Calculated properties

At the r2SCAN level, the Zn_Si substitutional defect at the (110) twin boundary in MnP-type NiSi (on a Si site at a distance of 3.3 Å from the grain boundary plane, 1 solute atom per 0.68 nm² of boundary) (remark: not checked against measurements) shows a segregation energy relative to a substitutional site in bulk NiSi (negative = favorable segregation) of 0.02 eV.

According to r2SCAN+rVV10, S substituting for Ni at the coincidence interface of Pnma NiSi(010) with two sheets of graphene (substituting for Ni 1.1 Å from the interface plane, one solute atom per 1.13 nm², matched at 4:21 surface cells, rotated by 12.6°, graphene strained by 2.4% and 1%) (remark: not checked against measurements; an idealized interface, with no sites tried inside the graphene; the solute relaxes over 1 Å off that site) has a segregation energy relative to a substitutional site in bulk NiSi (negative = favorable segregation) of -3.78 eV.